First-principles data

r2SCAN with HSE06 band edges run on tetragonal sodium borohydride (P42/nmc), substitutional silicon on the boron site finished: unpaired electron count at charge +1 = 0.00, unpaired electron count at charge 0 = 1, unpaired electron count at charge -1 = 0.00
r²SCAN run on NaPt3B (P6/mmm), (10-10) slab, Na2Pt2 termination above B finished: E_vac − EF = 4.07 eV
HSE06 run on BaMgTe2 (Pnma), Al on Mg's site finished: (+/-) defect level above the top of the valence band = 1.74 eV, (+/-) defect level below the bottom of the conduction band = 0.21 eV
r2SCAN+U run on BaFe2(P2O7)2 (P-1), (001) slab, O termination above PO finished: surface energy σ = 0.64 J m⁻²
r2SCAN with HSE06 band edges run on Ba3ZnNb2O9 (barium zinc niobate) (P-3m1), hydrogen interstitial defect finished: (+/0) defect level above the top of the valence band = 3.89 eV, donor ionization energy (+/0) = 0.46 eV
r2SCAN with HSE06 band edges run on ZnMo2O7 (P21), substitutional cobalt on the zinc site finished: unpaired electron count at charge +3 = 4, unpaired electron count at charge 0 = 3, unpaired electron count at charge -1 = 2
r²SCAN run on Cu2GeTeS2 (Imm2), (110) slab, a half-occupied layer of Te termination above Cu, from the bulk band edges finished: CBM depth below vacuum = 4.98 eV
r²SCAN run on BaTi2O5 (Pnma), Ba and Ti on each other's sites, charge: 0 (remark: ends as another defect, in which an exchanged atom lies far from the site that it was given) finished: formation energy of a close antisite pair = 3.27 eV
HSE06 run on monoclinic zirconia (P21/c), zirconium self-interstitial (remark: further charges may be stable) finished: (+/0) defect level above the top of the valence band = 4.55 eV, donor ionization energy (+/0) = 0.71 eV
r2SCAN with HSE06 band edges run on Na2UO2(P2O7) (Pna21), substitutional nitrogen on the oxygen site, 4a (0.04, 0.53, 0.78), allowed μi giving the lowest defect ΔHf finished: defect formation energy of the +1 charge state for EF at the valence band edge = 2.94 eV, defect formation energy of the 0 charge state for EF at the valence band edge = 3.24 eV, defect formation energy of the -1 charge state for EF at the valence band edge = 5.33 eV
r2SCAN+rVV10 run on CuC3N3H4Br (P-1) finished: rigid-layer exfoliation energy = 33.0 meV Å⁻², layer-to-layer distance in the crystal = 3.87 Å, shortest distance between atoms in adjacent layers = 2.74 Å
r2SCAN+rVV10 with HSE06 band edges run on ordered Mg0.5Zn0.5Se (Pmc21), substitutional vanadium on the magnesium site, at the defect's most favorable μ limit finished: defect formation energy E^f for a mid-gap Fermi level = 1.00 eV
r2SCAN+rVV10 run on Cu2Al2Te3S (C2), (11-1) surface, ending in CuAlTeS over Cu, from the bulk band edges finished: CBM depth below vacuum = 3.72 eV
HSE06 run on Zn4O3S (I-42m), (001) slab, a half-occupied layer of Zn termination above OS, from the bulk band edges finished: ionization energy = 6.28 eV
r²SCAN run on YAsSe (Pnma), neutral arsenic vacancy, As-rich conditions finished: defect formation enthalpy ΔHf = 1.30 eV
r2SCAN+U run on double perovskite Ba2MnMoO6, (100) slab, O termination above 2 Ba, from the bulk band edges finished: ionization energy = 3.12 eV
r2SCAN with HSE06 band edges run on Ba3MgTa2O9 (P-3m1), Ba vacancy, site 2d at 1/3 2/3 0.34 (remark: further charges may be stable) finished: luminescence band width at room temperature for capture of an electron by the defect with charge -1 = 0.69 eV
r²SCAN run on Bi2NiCoO6 (P21/c), (010) surface, ending in O over O and Bi finished: scalar surface stress ½ Tr f (positive if tensile) = 1.7 N/m
r²SCAN run on Ru2Si (Pnma), isolated As impurity (remark: it replaces Si) finished: E_sol at the solubility limit = 0.33 eV, volume change = 2.5 Å³ per solute atom
r²SCAN run on Pd5Al3 (Pbam), (100) surface, ending in Pd over Al finished: scalar surface stress ½ Tr f (positive if tensile) = 1.3 N/m
r²SCAN run on CoB (Pnma), (001) surface, ending in CoB over CoB finished: change in distance of the outermost B atoms from the slab midplane on relaxation = -0.19 Å, change in distance of the outermost Co atoms from the slab midplane on relaxation = -0.12 Å
HSE06 run on Sr3La4O9 (Cc), (201) slab, La termination above 2 O and LaO, from the bulk band edges finished: ionization energy = 4.50 eV
r²SCAN run on Ca2Rh2Ga3Sn (Cm), (001) slab, Sn termination above CaRh finished: E_vac − EF = 4.25 eV
r²SCAN run on MnFeAl12 (Amm2), (100) slab, Al termination above MnAl2 finished: E_vac − EF = 4.42 eV